First-principles data

According to HSE06 on r²SCAN geometries, an O atom (bonded to 2 In and 2 Zn; 2.81 Å from the defect) at an O vacancy holding two H (charge +2; as one H on metal and a hydroxyl; the missing O was bonded to 2 In, 1 Ga and 1 Zn; nearest metals Ga at 2.0 Å, In at 2.2 Å, Zn at 2.5 Å, In at 2.5 Å and Zn at 3.2 Å) in a-InGaZnO4 (remark: such values missed their lab check; a learned potential made the glass; the sign means little, as η is near 1) has a C_Q(¹⁷O) of 2.31 MHz.

According to HSE06 on r²SCAN geometries, an O atom (of a hydroxyl; neighbours Zn at 2.00 Å (which has 4 O), In at 2.21 Å (5 O), In at 2.27 Å (6 O); H at 0.971 Å; 0.97 Å from the defect) at interstitial H (charge +1; as a hydroxyl; nearest metals Zn at 2.2 Å, Ga at 2.5 Å, In at 2.6 Å, In at 2.9 Å and In at 2.9 Å) in amorphous In-Ga-Zn oxide (In:Ga:Zn = 3:1:2) (remark: such values missed their lab check; a learned potential made the glass) has a C_Q(¹⁷O) of -6.62 MHz and a quadrupolar asymmetry parameter ηQ of 0.08.